DFT results

| Compound | Symmetry | System | Functional | Remark | Result |
|---|---|---|---|---|---|
| Si<sub>6</sub>C<sub>5</sub>Ge | Pm | N<sub>C</sub> center (site 3 of 5), 1 out of 10 | HSEsol | - | electronic density of states near the Fermi level (within about 0.4 eV) 0.102 states/eV per atom |
| β-diniobium carbide | - | As<sub>Nb</sub> center, 1 out of 18 | HISS | - | electronic density of states near the Fermi level (within about 0.4 eV) 0.307 states/eV per atom |
| NbW<sub>3</sub>Se<sub>7</sub>Te | P3m1 | S<sub>Se</sub> center (site 4 of 7), 1 out of 21 | r2SCAN+SOC | - | electronic density of states near the Fermi level (within about 0.4 eV) 0.257 states/eV per atom |
| six-layer hexagonal barium ruthenate | - | As<sub>O</sub> center (site 1 of 2), 1 out of 18 | GGA-PBEsol | - | electronic density of states near the Fermi level (within about 0.4 eV) 0.650 states/eV per atom |
| ordered PdSe<sub>0.5</sub>Te<sub>0.5</sub>S | P1 | - | rVV10 | - | electronic density of states near the Fermi level (within about 0.4 eV) 0.246 states/eV per atom |
| tetragonal yttrium dicarbide | - | - | vdW-DF3-opt2 | - | electronic density of states near the Fermi level (within about 0.4 eV) 0.267 states/eV per atom |
| WPt2 | Immm | Y substituting for Pt, 1 in 18 | AM05 | - | electronic density of states near the Fermi level (within about 0.4 eV) 0.609 states/eV per atom |
| EuCuSb | P6<sub>3</sub>/mmc | - | HSE | - | electronic density of states near the Fermi level (within about 0.4 eV) 0.066 states/eV per atom; spin polarization around the Fermi energy 75.73 %; highest spin magnetic moment among all atomic sites 6.971 Bohr magnetons |
| Zr<sub>3</sub>SiC | Cmcm | As<sub>Si</sub> center, As doping level: 25% | HSE | - | electronic density of states near the Fermi level (within about 0.4 eV) 0.409 states/eV per atom |
| HfNbNiSi2 | C2/m | Mn substituting for Ni, 1 in 6 | HISS | - | electronic density of states near the Fermi level (within about 0.4 eV) 0.320 states/eV per atom |
| ordered Si<sub>1.5</sub>Ge<sub>0.5</sub>C | Pmn2<sub>1</sub> | - | LDA | - | electronic density of states near the Fermi level (within about 0.4 eV) 0.116 states/eV per atom |
| ZrPt2Se4Te2 | P3m1 | neutral Zr-on-Pt antisite (next to 3 Se and 3 Te), 36-atom cell | r2SCAN+D3(BJ)+SOC | - | electronic density of states near the Fermi level (within about 0.4 eV) 0.209 states/eV per atom |
| WCo2Pt | I-4m2 | neutral W vacancy, 36-atom cell | r²SCAN | - | electronic density of states near the Fermi level (within about 0.4 eV) 0.616 states/eV per atom; spin polarization around the Fermi energy -19.54 %; total spin magnetic moment of the cell 21.84 Bohr magnetons; highest spin magnetic moment among all atomic sites 1.695 Bohr magnetons |
| Co<sub>5</sub>Ni<sub>3</sub>Si<sub>4</sub> | Pm | As<sub>Si</sub> center (site 4 of 4), 1 out of 8 | HSE | - | electronic density of states near the Fermi level (within about 0.4 eV) 0.368 states/eV per atom |
| Zr<sub>3</sub>MoHf<sub>2</sub>Ta<sub>2</sub>C<sub>4</sub>N<sub>4</sub> | C2/m | - | optPBE-vdW | - | electronic density of states near the Fermi level (within about 0.4 eV) 0.321 states/eV per atom |
| Hf<sub>5</sub>Mo<sub>5</sub>Ge<sub>6</sub> | P321 | - | HSE | - | electronic density of states near the Fermi level (within about 0.4 eV) 0.473 states/eV per atom |
| In<sub>3</sub>Se<sub>2</sub>S<sub>2</sub> | R3m | V<sub>In</sub><sup>0</sup> center (site 2 of 4), calculated in a cell of 28 atoms | r²SCAN | - | electronic density of states near the Fermi level (within about 0.4 eV) 0.151 states/eV per atom |
| Th<sub>5</sub>Pb<sub>4</sub> | P6<sub>3</sub>/mcm | Sb<sub>Pb</sub> center (9-fold site), 1 out of 16 | SCAN+rVV10 | - | electronic density of states near the Fermi level (within about 0.4 eV) 0.753 states/eV per atom |
| indium antimonide (InSb) | Cmcm | Co<sub>In</sub> center (site 1 of 2), Co doping level: 8.33% | r²SCAN | - | electronic density of states near the Fermi level (within about 0.4 eV) 0.427 states/eV per atom |
| Ba<sub>6</sub>ScPbO<sub>2</sub> | Fm-3m | - | HSE | doubtful: the average over energy may be far from the value at the Fermi level itself, and can even change the other way | electronic density of states near the Fermi level (within about 0.4 eV) 0.935 states/eV per atom |
| Zr<sub>4</sub>InN<sub>3</sub> | P6<sub>3</sub>/mmc | P<sub>N</sub> center (site 2 of 2), 1 out of 18 | GGA-PBEsol | - | electronic density of states near the Fermi level (within about 0.4 eV) 0.290 states/eV per atom |
| CaPd<sub>2</sub>In<sub>7</sub> | I4/mmm | In<sub>Pd</sub><sup>0</sup> center, calculated in a cell of 30 atoms | r2SCAN+SOC | - | electronic density of states near the Fermi level (within about 0.4 eV) 0.327 states/eV per atom |
| Sc<sub>4</sub>PtIn<sub>3</sub> | P4/mmm | In<sub>Pt</sub><sup>0</sup> center, calculated in a cell of 32 atoms | r2SCAN+SOC | - | electronic density of states near the Fermi level (within about 0.4 eV) 0.761 states/eV per atom |
| VNiP | P-62m | - | HSE | - | electronic density of states near the Fermi level (within about 0.4 eV) 0.466 states/eV per atom |
| Mg<sub>2</sub>Pd<sub>3</sub>Sb | C2/m | - | GGA-PBEsol | - | electronic density of states near the Fermi level (within about 0.4 eV) 0.344 states/eV per atom |
| YZnGe | P6<sub>3</sub>/mmc | - | GGA-PBEsol | - | electronic density of states near the Fermi level (within about 0.4 eV) 0.246 states/eV per atom |
| YZrCo2 | P4/mmm | Ca substituting for Y, 1 in 8 | r2SCAN+rVV10 | - | electronic density of states near the Fermi level (within about 0.4 eV) 0.464 states/eV per atom; spin polarization around the Fermi energy 31.64 %; total spin magnetic moment of the cell 10.03 Bohr magnetons; highest spin magnetic moment among all atomic sites 1.307 Bohr magnetons |
| Sc<sub>4</sub>AsBi<sub>3</sub> | Cmmm | V<sub>Bi</sub><sup>0</sup> center (site 2 of 2), calculated in a cell of 32 atoms | HSE | - | electronic density of states near the Fermi level (within about 0.4 eV) 0.196 states/eV per atom |
| Ti<sub>2</sub>FeCoSb<sub>2</sub> | I-42d | - | r²SCAN | - | electronic density of states near the Fermi level (within about 0.4 eV) 0.411 states/eV per atom; spin polarization around the Fermi energy -62.48 %; highest spin magnetic moment among all atomic sites 1.613 Bohr magnetons |
| ordered BaIn<sub>0.5</sub>Ga<sub>1.5</sub>Ge<sub>2</sub> | P-4m2 | V<sub>Ga</sub><sup>0</sup> center (5-fold site), calculated in a cell of 30 atoms | GGA-PBEsol | - | electronic density of states near the Fermi level (within about 0.4 eV) 0.339 states/eV per atom |
| ordered Sn<sub>0.375</sub>Si<sub>0.125</sub>Ge<sub>0.5</sub> | Cm | V<sub>Ge</sub><sup>0</sup> center (site 8 of 8), calculated in a cell of 48 atoms | HSE | doubtful: a label or description may not fit the structure that was computed | electronic density of states near the Fermi level (within about 0.4 eV) 0.123 states/eV per atom |
| Cu<sub>3</sub>SbSe<sub>4</sub> | I-42m | Li<sub>Cu</sub> center (site 1 of 2), 1 out of 12 | r²SCAN | - | electronic density of states near the Fermi level (within about 0.4 eV) 0.307 states/eV per atom |